Computed values

With r2SCAN with hybrid band edges, we obtain for the Al$_{0.5}$Sc$_{0.5}$O$_{0.91}$N$_{0.39}$/4H-SiC interface (remark: a learned potential made the glass; this method failed a lab check: barrier for electrons) a CBO (Al$_{0.5}$Sc$_{0.5}$O$_{0.91}$N$_{0.39}$ relative to 4H-SiC) of 0.725 eV.
Calculations on Cmce Ba5Sb4(001) on P42/mnm GeO2(100) with r2SCAN+rVV10 with HSE06 band edges yield a VBO (Ba$_5$Sb$_4$ relative to GeO$_2$) of 4.42 eV and a CBO (Ba$_5$Sb$_4$ relative to GeO$_2$) of 1.38 eV.
Calculations on the ScSi(001)/AlN(10-10) interface with r2SCAN+rVV10 (remark: this method failed a lab check: work of separation) yield an interface separation energy of 1.70 J m-2.
Calculations on intermetallic CaPt$_4$Ga$_2$ [#139] with r2SCAN meta-GGA yield a ρ$_{calc}$ of 13.60 g/cm3, an energy above the lowest-energy combination of other phases of 191 meV atom⁻¹, an energy of cohesion of 5.02 eV per atom and a total density of states (TDOS) at E$_F$ of 0.35 per eV per atom.
With r2SCAN with HSE06 band edges, we obtain for an Ag/GaP(001) Schottky junction (remark: this method failed a lab check: a barrier's change between two contacts on one III–V crystal; this method failed a lab check: a barrier's change between two nitrides or other such compounds on Si or Ge) an n-type Schottky barrier height of 1.43 eV and a p-type Schottky barrier height of 0.808 eV. In the lab, Ag on GaP shows a Schottky barrier for electrons of 1.2 eV (300 K, n-type, chemically etched surface, photoresponse).
With r2SCAN+rVV10 with HSE06 band edges, we obtain for Y$_6$WO$_{12}$(10-11) contacted by Ag(111) (remark: this method failed a lab check: a barrier's change between two metals on one substrate) an n-type Schottky barrier height of 1.55 eV and a p-type Schottky barrier height of 2.86 eV.
With r2SCAN+rVV10 with HSE06 band edges, we obtain for ZnTe(110) contacted by PdTe(10-11), fit 2 (remark: this method failed a lab check: a barrier's change between two metals on one substrate) an n-type Schottky barrier height of 1.44 eV and a p-type Schottky barrier height of 0.595 eV.
Calculations on the orthorhombic SrZrO$_3$(001)/Ag$_2$SO$_4$(011) heterojunction with r2SCAN+rVV10 with HSE06 band edges yield a VBO (SrZrO$_3$ relative to Ag$_2$SO$_4$) of 0.222 eV and a CBO (SrZrO$_3$ relative to Ag$_2$SO$_4$) of 2.36 eV.
With r2SCAN+rVV10, we obtain for the TiN(100)/CaCd$_2$P$_2$(0001) interface (remark: this method failed a lab check: work of separation) an interface separation energy of 0.748 J m-2.
Calculations on Ni(111) on Ga2O3(100) (β-gallia structure) with r2SCAN+rVV10 with HSE06 band edges yield an n-type Schottky barrier height of 0.537 eV. When Ni on Ga2O3 is measured, the Schottky barrier for electrons is 1.13 eV (film, XPS).
Calculations on Im-3m Ra(110) on P42/mnm CrO2(100) with r2SCAN+rVV10 yield an interface separation energy of 3.50 J m-2, a minimum distance across the interface d$_{min}$ of 2.47 Å and a work function difference (Ra minus CrO$_2$) of -4.12 eV.
Calculations on the SnSe/SnS vdW heterojunction with r2SCAN+rVV10 with HSE06 band edges (remark: this method failed a lab check: barrier for holes) yield a VBO (SnS relative to SnSe) of -0.414 eV.
With r2SCAN+rVV10, we obtain for P21 HfZrO4(10-2) [ferroelectric hafnia (210)] on Pnma Ca2GeO4(010) an interface separation energy of 2.20 J m-2, a minimum distance across the interface d$_{min}$ of 2.02 Å and an interface dipole of 0.900 eV.
With r2SCAN+rVV10 with HSE06 band edges, we obtain for the BiOCl/MoSeS vdW heterojunction a CBO (BiOCl relative to MoSeS) of -0.299 eV.
Calculations on the (100) surface of Y2Zn5Si [Cmcm] with r2SCAN meta-GGA yield a surface energy of 1.48 J m-2.
With r2SCAN+rVV10 with HSE06 band edges, we obtain for Pb(111) on CaZrO3(001) (orthorhombic perovskite structure) an n-type Schottky barrier height of 1.88 eV.
Calculations on the BiClTe/MoSe$_2$ vdW heterojunction with r2SCAN+rVV10 with HSE06 band edges (remark: this method failed a lab check: barrier for holes) yield a VBO (MoSe$_2$ relative to BiClTe) of 0.342 eV.
Calculations on R-3m Sr2NBr(10-14) on Pm-3m BaSnO3(110) with r2SCAN+rVV10 with HSE06 band edges yield a VBO (Sr$_2$NBr relative to BaSnO$_3$) of 2.50 eV and a CBO (Sr$_2$NBr relative to BaSnO$_3$) of 2.80 eV.
Calculations on the MoO$_3$(100)/GaAs(110) interface with r2SCAN+rVV10 yield an interface separation energy of 0.411 J m-2, a minimum distance across the interface d$_{min}$ of 2.01 Å and an interface dipole of 1.23 eV.
Calculations on the CuAl(11-2)/Sc$_2$O$_2$S(0001) interface with r2SCAN+rVV10 (remark: this method failed a lab check: work of separation) yield an interface separation energy of 0.981 J m-2.
With r2SCAN+rVV10 with HSE06 band edges, we obtain for P4/nmm AcOBr(001) on P-4m2 AlInAs2(001) [zincblende (100)] a VBO (AcOBr relative to AlInAs$_2$) of -2.79 eV and a CBO (AcOBr relative to AlInAs$_2$) of 0.994 eV.
With r2SCAN+rVV10 with HSE06 band edges, we obtain for the cubic PbTiO$_3$(110)/cubic La$_2$O$_3$(110) heterojunction a VBO (PbTiO$_3$ relative to La$_2$O$_3$) of 0.435 eV and a CBO (PbTiO$_3$ relative to La$_2$O$_3$) of -1.77 eV.
Calculations on a CoSi/ZnS(001) Schottky junction with r2SCAN with HSE06 band edges (remark: this method failed a lab check: a barrier's change between two contacts on one III–V crystal; this method failed a lab check: a barrier's change between two nitrides or other such compounds on Si or Ge) yield an n-type Schottky barrier height of 1.51 eV and a p-type Schottky barrier height of 1.85 eV.
Calculations on the hexagonal GaN(10-10)/Mg$_2$NF(101) interface with r2SCAN+rVV10 yield an interface separation energy of 1.66 J m-2, a minimum distance across the interface d$_{min}$ of 2.03 Å and an interface dipole of 2.41 eV.